Calculated properties

transition-state theory on r2SCAN+rVV10 run on dried amorphous SiO2, with strained, exposed Si and 1.4 free OH per nm², tricarbonyl(trimethylenemethane)ruthenium adsorbed on a full inhibitor layer of butanethiol (bound by BuSH → C4H9S* + H*; 0.7 per nm²), 1.45 nm² cell (remark: not checked against measurements; one patch of a glass that a learned potential made; the slab has a lower form; with estimated vibrations) finished: Arrhenius activation energy of molecular desorption (250 °C) = 0.65 eV, log10 of the prefactor of molecular desorption in s⁻¹ (250 °C) = 17.6, log10 of the rate constant of molecular desorption in s⁻¹ (150 °C) = 9.8, log10 of the rate constant of molecular desorption in s⁻¹ (250 °C) = 11.3, log10 of the rate constant of molecular desorption in s⁻¹ (350 °C) = 12.3
transition-state theory on r2SCAN+rVV10 run on amorphous Al2O3 with a surface F density of 7.2 nm⁻², bis(cyclopentadienyl)ruthenium adsorbed, 1.11 nm² of surface per supercell (remark: not checked against measurements; one patch of a glass that a learned potential made; the slab has a lower form) finished: Arrhenius activation energy of molecular desorption (250 °C) = 0.91 eV, log10 of the prefactor of molecular desorption in s⁻¹ (250 °C) = 16.6, log10 of the rate constant of molecular desorption in s⁻¹ (150 °C) = 5.8, log10 of the rate constant of molecular desorption in s⁻¹ (250 °C) = 7.9, log10 of the rate constant of molecular desorption in s⁻¹ (350 °C) = 9.3, log10 of the rate constant of molecular desorption in s⁻¹ (450 °C) = 10.2
transition-state theory on r2SCAN+rVV10 run on amorphous HfO2 with 6.7 OH per 100 Å² of surface, tris(methylcyclopentadienyl)yttrium adsorbed on a full inhibitor layer of aniline (bound by aniline + OH* → C6H6N* + H2O; 4.2 per nm²), 1.19 nm² of surface per supercell (remark: not checked against measurements; one patch of a glass that a learned potential made; with estimated vibrations) finished: Arrhenius activation energy of molecular desorption (250 °C) = 0.76 eV, log10 of the prefactor of molecular desorption in s⁻¹ (250 °C) = 18.2, log10 of the rate constant of molecular desorption in s⁻¹ (150 °C) = 9.1, log10 of the rate constant of molecular desorption in s⁻¹ (250 °C) = 10.9, log10 of the rate constant of molecular desorption in s⁻¹ (350 °C) = 12.0
transition-state theory on optB88-vdW//r2SCAN+rVV10 run on bare Ru(0001), tricarbonyl(trimethylenemethane)ruthenium adsorbed on a full inhibitor layer of imidazole (bound by imidazole → C3H3N2* + ½ H2; 4.4 per nm²), 1.57 nm² cell (remark: not checked against measurements; with estimated vibrations) finished: Arrhenius activation energy of molecular desorption (250 °C) = 0.67 eV, log10 of the rate constant of molecular desorption in s⁻¹ (150 °C) = 9.6, log10 of the rate constant of molecular desorption in s⁻¹ (250 °C) = 11.1, log10 of the rate constant of molecular desorption in s⁻¹ (350 °C) = 12.2
transition-state theory on rev-vdW-DF2//r2SCAN+rVV10 run on bare (100) face of TiN, bis(ethylcyclopentadienyl)ruthenium adsorbed on a full inhibitor layer of acetone (bound by acetone → C3H5O* + ½ H2; 3.4 per nm²), less one molecule per cell,, 1.78 nm² of surface per supercell (remark: not checked against measurements; with estimated vibrations) finished: Arrhenius activation energy of molecular desorption (250 °C) = 0.88 eV, log10 of the rate constant of molecular desorption in s⁻¹ (150 °C) = 7.8, log10 of the rate constant of molecular desorption in s⁻¹ (250 °C) = 9.8, log10 of the rate constant of molecular desorption in s⁻¹ (350 °C) = 11.1
transition-state theory on optB88-vdW//r2SCAN+rVV10 run on bare (110) face of tungsten, MoCl5 adsorbed on a full inhibitor layer of aniline (bound by aniline → C6H6N* + ½ H2; 2.7 per nm²), less one molecule per cell,, 1.48 nm² of surface per supercell (remark: not checked against measurements; with estimated vibrations) finished: Arrhenius activation energy of molecular desorption (400 °C) = 4.48 eV, log10 of the rate constant of molecular desorption in s⁻¹ (250 °C) = -24.5, log10 of the rate constant of molecular desorption in s⁻¹ (400 °C) = -14.9, log10 of the rate constant of molecular desorption in s⁻¹ (550 °C) = -8.8
transition-state theory on rev-vdW-DF2//r2SCAN+rVV10 run on bare (111) face of copper, bis(ethylbenzene)molybdenum adsorbed, 1.48 nm² of surface per supercell (remark: this method missed its lab check on desorption; a structure isn't fully relaxed; crowded by its periodic images; the adsorbed molecule is an ion) finished: Arrhenius activation energy of molecular desorption (250 °C) = 1.25 eV, log10 of the rate constant of molecular desorption in s⁻¹ (150 °C) = 2.7, log10 of the rate constant of molecular desorption in s⁻¹ (250 °C) = 5.6, log10 of the rate constant of molecular desorption in s⁻¹ (350 °C) = 7.5, log10 of the rate constant of molecular desorption in s⁻¹ (450 °C) = 8.8